Calculated properties

When tetragonal SrCaSnPbO6 [I-4] is calculated with vdW-DF-cx (remark: doubtful: the cell and its end members may not have kept one structure), the energy relative to the composition-weighted average of SrCaSn2O6 and SrCaPb2O6 in their I-42m forms is 4.773 meV/atom.